First-principles data

At the r²SCAN+rVV10 level, wurtzite ZnO doped with 8.33% Be on the cation sites ((0001)-oriented film at -3% biaxial strain, single Zn44Be4O48 special quasirandom structure) (remark: not checked against measurements) shows a clamped static relative permittivity perpendicular to the c axis of 8.24 and a static dielectric constant along c at fixed strain of 8.87.
According to HSE, wurtzite Al0.67Sc0.33N doped with 8.33% B on the cation sites (σ = 0, single SQS configuration, Al28Sc16B4N48) has a clamped static relative permittivity perpendicular to the c axis of 9.82 and a static dielectric constant along c at fixed strain of 16.04.
At the r²SCAN level, wurtzite GaN doped with 8.33% Y on the cation sites ((0001)-oriented film at +3% biaxial strain, single Ga44Y4N48 special quasirandom structure) (remark: not checked against measurements) shows a clamped static relative permittivity perpendicular to the c axis of 11.30 and a static dielectric constant along c at fixed strain of 12.31.
At the r²SCAN+rVV10 level, wurtzite Al0.75Sc0.25N with Hf on 2.08% of the cation sites and C on 2.08% of the anion sites (stress-free, one quasi-random Al35Sc12HfCN47 cell) shows a clamped static relative permittivity perpendicular to the c axis of 9.19 and a static dielectric constant along c at fixed strain of 12.80.
According to GGA-PBEsol, wurtzite Al0.75Sc0.25N doped with Ti (12.5% of cation sites), charge-compensated by cation vacancies (4.17% of cation sites) (σ = 0, single SQS configuration, Al28Sc12Ti6N48) has a clamped static relative permittivity perpendicular to the c axis of 11.17 and a static dielectric constant along c at fixed strain of 23.26.
At the r²SCAN level, wurtzite Al0.67Sc0.33N doped with 16.7% Gd on the cation sites (σ = 0, single SQS configuration, Al24Sc16Gd8N48) shows a clamped static relative permittivity perpendicular to the c axis of 10.92 and a static dielectric constant along c at fixed strain of 15.41.
According to r²SCAN, GaN (wurtzite), Sr content 4.17% and Ti content 4.17% of cation sites (σ = 0, single SQS configuration, Ga44Sr2Ti2N48) (remark: not checked against measurements) has a clamped static relative permittivity perpendicular to the c axis of 10.30 and a static dielectric constant along c at fixed strain of 11.59.
According to HSE, oxygen-deficient wurtzite ZnO (4.17% of O sites vacant, no charge compensation) (fully relaxed Zn48O46 supercell) (remark: not checked against measurements) has a clamped static relative permittivity perpendicular to the c axis of 8.93 and a static dielectric constant along c at fixed strain of 9.75.
According to r²SCAN+rVV10, wurtzite Al0.67Sc0.33N doped with Si (6.25% of cation sites), charge-compensated by cation vacancies (2.08% of cation sites) (σ = 0, single SQS configuration, Al28Sc16Si3N48) has a clamped static relative permittivity perpendicular to the c axis of 9.72 and a static dielectric constant along c at fixed strain of 13.17.
According to GGA-PBEsol, wurtzite AlN with Sc on 41.7% of the cation sites ((0001) film at +1% biaxial strain, one quasi-random Al28Sc20N48 cell) (remark: not checked against measurements) has a clamped static relative permittivity perpendicular to the c axis of 10.48 and a static dielectric constant along c at fixed strain of 17.42.
According to r²SCAN+rVV10, wurtzite AlN with Lu on 8.33% of the cation sites ((0001) film at 0% biaxial strain, one quasi-random Al44Lu4N48 cell) (remark: not checked against measurements) has a clamped static relative permittivity perpendicular to the c axis of 8.18 and a static dielectric constant along c at fixed strain of 9.93.
At the DFT-LDA level, ZnO (wurtzite), Li content 16.7% and B content 16.7% of cation sites (σ = 0, single SQS configuration, Zn32Li8B8O48) (remark: not checked against measurements) shows a clamped static relative permittivity perpendicular to the c axis of 9.17 and a static dielectric constant along c at fixed strain of 10.36.
According to DFT-LDA, AlN (wurtzite), Mg content 16.7% and Hf content 16.7% of cation sites ((0001)-oriented film at +2% biaxial strain, single Al32Mg8Hf8N48 special quasirandom structure) (remark: not checked against measurements) has a clamped static relative permittivity perpendicular to the c axis of 9.55 and a static dielectric constant along c at fixed strain of 14.48.
According to HSE, AlN (wurtzite), Zn content 8.33% and Sn content 8.33% of cation sites (σ = 0, single SQS configuration, Al40Zn4Sn4N48) has a clamped static relative permittivity perpendicular to the c axis of 8.34 and a static dielectric constant along c at fixed strain of 10.14.
At the GGA-PBEsol level, wurtzite AlN with Zn on 16.7% of the cation sites and Zr on 16.7% of the cation sites ((0001) film at +3% biaxial strain, one quasi-random Al32Zn8Zr8N48 cell) (remark: not checked against measurements) shows a clamped static relative permittivity perpendicular to the c axis of 11.28 and a static dielectric constant along c at fixed strain of 17.16.
At the HSE level, hexagonal wurtzite Zn0.67Mg0.33O with 4.17% anion-site S doping (σ = 0, single SQS configuration, Zn32Mg16O46S2) (remark: not checked against measurements) shows a clamped static relative permittivity perpendicular to the c axis of 7.22 and a static dielectric constant along c at fixed strain of 8.30.
According to DFT-LDA, wurtzite GaN doped with 16.7% Gd on the cation sites ((0001)-oriented film at 0% biaxial strain, single Ga40Gd8N48 special quasirandom structure) (remark: not checked against measurements) has a clamped static relative permittivity perpendicular to the c axis of 11.06 and a static dielectric constant along c at fixed strain of 12.90.
At the HSE level, GaN (wurtzite), Li content 16.7% and Nb content 16.7% of cation sites (σ = 0, single SQS configuration, Ga32Li8Nb8N48) (remark: not checked against measurements) shows a clamped static relative permittivity perpendicular to the c axis of 12.42 and a static dielectric constant along c at fixed strain of 17.20.
At the DFT-LDA level, wz-Ga0.75Sc0.25N containing compensating V_cation (4.17% of cation sites) and V_N (4.17% of N sites) (σ = 0, single SQS configuration, Ga34Sc12N46) (remark: not checked against measurements) shows a clamped static relative permittivity perpendicular to the c axis of 12.04 and a static dielectric constant along c at fixed strain of 13.85.
At the GGA-PBEsol level, wurtzite Al0.67Sc0.33N doped with 8.33% Y on the cation sites ((0001)-oriented film at +1% biaxial strain, single Al28Sc16Y4N48 special quasirandom structure) (remark: not checked against measurements) shows a clamped static relative permittivity perpendicular to the c axis of 10.77 and a static dielectric constant along c at fixed strain of 16.20.
At the DFT-LDA level, wurtzite Al0.75Sc0.25N with Zn on 6.25% of the cation sites and compensating vacancies on 2.08% of the N sites (stress-free, one quasi-random Al33Sc12Zn3N47 cell) shows a clamped static relative permittivity perpendicular to the c axis of 9.56 and a static dielectric constant along c at fixed strain of 12.29.
At the r²SCAN+rVV10 level, wurtzite-type GaN (fully relaxed cell) shows a clamped static relative permittivity perpendicular to the c axis of 9.54 and a static dielectric constant along c at fixed strain of 10.54.
According to HSE, GaN (wurtzite), Zn content 33.3% and Nb content 16.7% of cation sites (σ = 0, single SQS configuration, Ga24Zn16Nb8N48) (remark: not checked against measurements) has a clamped static relative permittivity perpendicular to the c axis of 11.84 and a static dielectric constant along c at fixed strain of 14.97.
According to r²SCAN, AlN (wurtzite), Li content 8.33% and P content 8.33% of cation sites (σ = 0, single SQS configuration, Al40Li4P4N48) has a clamped static relative permittivity perpendicular to the c axis of 8.79 and a static dielectric constant along c at fixed strain of 11.35.
At the r²SCAN+rVV10 level, wurtzite AlN with Li on 12.5% of the cation sites and Hf on 25% of the cation sites (stress-free, one quasi-random Al30Hf12Li6N48 cell) shows a clamped static relative permittivity perpendicular to the c axis of 9.27 and a static dielectric constant along c at fixed strain of 16.76.
At the HSE level, Zn-doped wurtzite GaN with 18.8% cation substitution and compensating N vacancies on 6.25% of N sites (σ = 0, single SQS configuration, Ga39Zn9N45) (remark: not checked against measurements) shows a clamped static relative permittivity perpendicular to the c axis of 9.06 and a static dielectric constant along c at fixed strain of 10.38.
At the DFT-LDA level, wurtzite ZnO with Mg on 66.7% of the cation sites ((0001) film at +1% biaxial strain, one quasi-random Mg32Zn16O48 cell) (remark: not checked against measurements) shows a clamped static relative permittivity perpendicular to the c axis of 6.44 and a static dielectric constant along c at fixed strain of 7.99.
At the GGA-PBEsol level, AlN (wurtzite), Zn content 16.7% and Ti content 16.7% of cation sites ((0001)-oriented film at -1% biaxial strain, single Al32Zn8Ti8N48 special quasirandom structure) (remark: not checked against measurements) shows a clamped static relative permittivity perpendicular to the c axis of 10.43 and a static dielectric constant along c at fixed strain of 12.76.
At the r²SCAN+rVV10 level, wurtzite ZnO doped with La (12.5% of cation sites), charge-compensated by cation vacancies (6.25% of cation sites) (σ = 0, single SQS configuration, Zn39La6O48) (remark: not checked against measurements; the cell is held, and may deform if free) shows a clamped static relative permittivity perpendicular to the c axis of 13.25 and a static dielectric constant along c at fixed strain of 12.46.
At the DFT-LDA level, wurtzite AlN doped with 8.33% B on the cation sites ((0001)-oriented film at +3% biaxial strain, single Al44B4N48 special quasirandom structure) (remark: not checked against measurements) shows a clamped static relative permittivity perpendicular to the c axis of 9.10 and a static dielectric constant along c at fixed strain of 10.59.
According to GGA-PBEsol, wurtzite Ga0.75Sc0.25N with compensating vacancies on 2.08% of the cation sites and compensating vacancies on 2.08% of the N sites (stress-free, one quasi-random Ga35Sc12N47 cell) (remark: not checked against measurements) has a clamped static relative permittivity perpendicular to the c axis of 11.10 and a static dielectric constant along c at fixed strain of 13.42.
At the GGA-PBEsol level, AlN (wurtzite), Be content 12.5% and Hf content 12.5% of cation sites (σ = 0, single SQS configuration, Al36Be6Hf6N48) (remark: linear only in small fields) shows a clamped static relative permittivity perpendicular to the c axis of 9.83 and a static dielectric constant along c at fixed strain of 14.77.